ordered In₀.₇₅Ga₀.₂₅P in Cmmm by DFT-PBEsol → calculated density 5.761 g/cm3, mean NN distance 2.643 Å, lattice parameter a 7.635 Å, b-axis length 10.75 Å, lattice parameter c 3.778 Å, average distance from the P site to its 6 nearest neighbors 2.688 Å
AgHgH₃ in Pm3̄m by DFT-PBEsol → calculated density 9.094 g/cm3, mean NN distance 2.082 Å, lattice parameter a 3.846 Å, average distance from the Ag site to its 12 nearest neighbors 2.719 Å
cubic lead titanate by DFT-PBEsol → calculated density 8.346 g/cm3, mean NN distance 2.123 Å, lattice parameter a 3.921 Å, average distance from the Pb site to its 12 nearest neighbors 2.773 Å [lab value: a = 3.97 Å (cubic); PbTiO3 (P4mm): density 7.96 g/cm³]
ordered TiS₀.₂₅Se₁.₇₅ in Pm by PBE+D3(BJ) → calculated density 5.162 g/cm3, mean NN distance 2.517 Å, lattice parameter a 5.944 Å, b-axis length 3.433 Å, lattice parameter c 12.24 Å, lattice parameter β (conventional cell) 90.03 degrees
CrAuZn₂ in P4/mmm by DFT-PBEsol (remark: not the ground state) → calculated density 10.79 g/cm3, mean NN distance 2.662 Å, lattice parameter a 3.194 Å, lattice parameter c 5.729 Å, average distance from the Cr site to its 12 nearest neighbors 2.776 Å
ScV₂N₂I in P6̄m2 by DFT-PBE → calculated density 5.856 g/cm3, mean NN distance 2.167 Å, lattice parameter a 3.180 Å, lattice parameter c 9.769 Å, average distance from the I site to its 2 nearest neighbors 2.632 Å
AuSe₂NbO₇ in Cmcm by r²SCAN+D3(BJ) → calculated density 6.084 g/cm3, mean NN distance 1.818 Å, lattice parameter a 10.40 Å, b-axis length 8.062 Å, lattice parameter c 7.289 Å, average distance from the Au site to its 4 nearest neighbors 2.400 Å
TaMo₇ in P2/m by DFT-PBE → calculated density 11.04 g/cm3, mean NN distance 2.727 Å, lattice parameter a 2.763 Å, b-axis length 8.969 Å, lattice parameter c 5.258 Å, lattice parameter β (conventional cell) 100.0 degrees
Hf₅CrN₆ in P4/mmm by DFT-PBEsol → calculated density 12.93 g/cm3, mean NN distance 2.167 Å, lattice parameter a 3.151 Å, lattice parameter c 13.30 Å, average distance from the Cr site to its 6 nearest neighbors 2.198 Å
antimony pentafluoride (SbF₅) in P6₃/mmc by r²SCAN+D3(BJ) (remark: doubtful) → calculated density 3.825 g/cm3, lattice parameter a 5.805 Å, lattice parameter c 6.449 Å
nitinol (TiNi) in P6̄m2 by DFT-PBEsol → calculated density 6.752 g/cm3, mean NN distance 2.563 Å, lattice parameter a 2.739 Å, lattice parameter c 4.035 Å, average distance from the Ni site to its 12 nearest neighbors 2.651 Å [lab value: TiNi (phase not stated): density 6.45 g/cm³ (55-Nitinol, near-equiatomic)]
Y3Sc3GaN7 in R3m by DFT-PBE → calculated density 5.346 g/cm3, mean NN distance 2.306 Å, lattice parameter a 3.310 Å, lattice parameter c 55.90 Å, average distance from the Ga site to its 6 nearest neighbors 2.243 Å
GaSb₃Se₂Te₄ in Cm by PBE+D3(BJ) (remark: doubtful: the cells may differ in a second way, such as a distortion that only some of them made, so their differences needn't come from the stated change) → calculated density 6.531 g/cm3, mean NN distance 2.895 Å, lattice parameter a 7.156 Å, b-axis length 4.126 Å, lattice parameter c 19.16 Å, lattice parameter β (conventional cell) 97.34 degrees
GeSc₂Se₄ in I4̄m2 by DFT-PBE → calculated density 4.783 g/cm3, mean NN distance 2.688 Å, lattice parameter a 5.508 Å, lattice parameter c 10.95 Å, average distance from the Sc site to its 6 nearest neighbors 2.729 Å
Ge6S3Se2Te in P2/m by DFT-PBEsol → calculated density 5.372 g/cm3, mean NN distance 2.734 Å, lattice parameter a 6.759 Å, b-axis length 3.906 Å, lattice parameter c 9.573 Å, lattice parameter β (conventional cell) 90.11 degrees
SbB₂N₃ in R3̄c by rev-vdW-DF2 → calculated density 4.737 g/cm3, mean NN distance 1.594 Å, lattice parameter a 4.996 Å, average distance from the Sb site to its 3 nearest neighbors 2.208 Å
InB₇N₈ in Amm2 by rev-vdW-DF2 → calculated density 3.222 g/cm3, mean NN distance 1.482 Å, lattice parameter a 2.596 Å, b-axis length 12.82 Å, lattice parameter c 9.373 Å, average distance from the In site to its 3 nearest neighbors 1.910 Å
Mg₃Cu₂P₂S in P4/mmm by DFT (r2SCAN) → calculated density 3.847 g/cm3, mean NN distance 2.514 Å, lattice parameter a 3.745 Å, lattice parameter c 9.051 Å, average distance from the Cu site to its 12 nearest neighbors 2.652 Å
tin disulfide (SnS₂) in I4/m by DFT-PBEsol → calculated density 3.813 g/cm3, mean NN distance 2.529 Å, lattice parameter a 13.09 Å, lattice parameter c 3.716 Å, average distance from the S site to its 3 nearest neighbors 2.560 Å [lab value: SnS2 (hexagonal, P-3m1): density 4.51 g/cm³]
Hf₂SSeTe₂ in P3m1 by PBE+D3(BJ) → calculated density 7.723 g/cm3, mean NN distance 2.703 Å, lattice parameter a 3.697 Å, lattice parameter c 13.14 Å, average distance from the Hf site to its 6 nearest neighbors 2.754 Å
GdPt₄In in F4̄3m, -0.75% biaxial strain parallel to (001) by DFT-PBEsol → calculated density 16.30 g/cm3, mean NN distance 2.798 Å, min. Gd–1NN distance 3.115 Å, distance from gadolinium to the furthest atom in its first coordination sphere 3.265 Å, lattice strain perpendicular to the (001) planes 0.927 %
BCl3 in P63/m by DFT (r2SCAN) → calculated density 2.003 g/cm3, mean NN distance 2.169 Å, lattice parameter a 8.815 Å, lattice parameter c 2.886 Å, average distance from the B site to its 9 nearest neighbors 2.542 Å [lab value: a = 6.08, c = 6.55 Å (BCl3 type, 108 K); BCl3 (hexagonal, P63): density 1.8 g/cm³ (calculated from unit cell)]
Pb₃ZrTi₂O₉ in P3̄m1 by DFT-PBE → calculated density 7.895 g/cm3, mean NN distance 2.109 Å, lattice parameter a 5.711 Å, lattice parameter c 7.093 Å, average distance from the Zr site to its 6 nearest neighbors 2.100 Å
B2 AuCd, +1% biaxial strain parallel to (110) by DFT (r2SCAN) → calculated density 13.43 g/cm3, mean NN distance 2.900 Å, min. Au–1NN distance 2.900 Å, distance from gold to the furthest atom in its first coordination sphere 2.937 Å, lattice strain perpendicular to the (110) planes -0.910 % [lab value: unstrained AuCd (trigonal, P31m): density 14.02 g/cm³ (298 K, X-ray density, X-ray diffraction)]